DFT results

According to SG4, a sheet of BiSbSe3 in Pmn21 (3 layers) has an effective mass of electrons of 0.23 m_e.

According to PBEsol, PbSn2Se2Te in P3m1 has an incompressibility of 51 GPa.

According to r2SCAN, orthorhombic AsIn2PS6 in Imm2, No. 44 has an average volume per atom of 25.5 A^3/atom.

At the LDA level, a (100)-oriented film of AlCaGa2Mg (about 11 Å thick, with Sn for the outermost Al) shows a DOS near EF (about ±0.2 eV) of 0.420 states/eV per atom.

According to LDA, the (110) surface of Fe4PdNi5 in Pmmm (6.1 Å film) (remark: doubtful: it includes the strain energy of another functional's geometry) has a surface energy per unit area of 2.79 J/m².

According to PBEsol, monoclinic Co2Sc5(110) surface in C2/c, No. 15 (10.8 Å film) has a surface energy per unit area of 1.49 J/m².

At the vdW-DF2 level, orthorhombic BaCl4Zn in Pbcn, No. 60 (remark: doubtful: it includes the strain energy of another functional's geometry) shows an E_form of -2.14 eV/atom.

At the r2SCAN level, a neutral platinum-on-aluminum antisite defect (next to 4 Pt and 3 Ru) in monoclinic Al4NiPt4Ru3 in Cm, No. 8 (36-atom cell, from the pure elements) shows a defect formation energy of 1.51 eV.